Calculated properties

With GGA-PBEsol, we obtain for O occupying an interstitial site at a ⟨100⟩ dislocation of edge character in cubic W in Im-3m, no. 229 (dislocation with b = ⟨100⟩ lying along ⟨011⟩ in the (011) slip plane, defect–image distance 8.9 Å along the line) a distance from O to its nearest atom (at the core) of 2.03 Å, a Löwdin charge of O (at the core) of -0.53 e, a distance of its best site from the core's centre of 1.8 Å and an excess Voronoi volume of its best site in the clean core of 14.2 %.
Calculations on the point defect Fe_Sn in cassiterite (SnO2) (spin-polarized, total moment 4 μB at charge state 0 and 5 μB at charge state -1) with HISS + one-dimensional multiphonon theory with HSE06 coupling (remark: from an extrapolated curve; other routes probably dominate; such values missed their lab check badly, and real capture can be far faster) yield a direct multiphonon capture cross-section at 300 K (hole capture at charge -1) of 2.2e-17 cm².
With r²SCAN on HSE06 geometries, we obtain for the point defect Ir_Ga in beta-Ga2O3 (charge +2, spin 1, on the Ga site with 6 O at a mean 2.00 Å, about Cs symmetry, nucleus: Ga with 6 O at 1.91 to 2.11 Å, 3.13 Å from the atom with the most spin, mean of 2 alike) a quadrupole coupling eQVzz/h of ⁶⁹Ga of 13.4 MHz and a net spin on the atom (in its Voronoi cell) of -0.002 electrons.
With HSE06 on r²SCAN geometries, we obtain for an O atom (bonded to 3 In and 1 Zn; 3.71 Å from the defect) at interstitial H (charge -1; as a hydroxyl; nearest metals Zn at 2.4 Å, In at 2.4 Å, Zn at 2.4 Å, In at 2.5 Å and Zn at 2.9 Å) in amorphous mixed oxide of indium, gallium and zinc in the atomic proportions 5:1:6 (remark: such values missed their lab check; a learned potential made the glass; the structure isn't a minimum in HSE06; it may ionize in a larger cell; metals trap two of the electrons, and in HSE06 such forms are almost never as stable as charge +1; the sign means little, as η is near 1) a quadrupole coupling C_Q of ¹⁷O of 2.22 MHz.